DFT results

- Ba3FeSb2O6 (P-3m1), (10-10) surface, 15.0 Å film: HSE06 hybrid DFT (remark: not the ground state) calculated bandgap energy 0.00 eV
- W$_2$MoAl (Ama2), niobium atom occupying a molybdenum lattice site (Nb$_{Mo}$), 1 in 8: GGA-PBEsol energy of substitution -0.07 eV
- Cd2Hg3STe4 (Cm): r2SCAN meta-GGA cell parameter a 7.885 Å, cell length b 4.552 Å, unit cell dimension c 18.74 Å
- W$_4$Mo$_4$Cr (Fmmm): SG4 calculated bandgap energy 0.00 eV